DFT results

MgZnSSe (Pmm2); MS0; average volume per atom: 22.8 Å^3/atom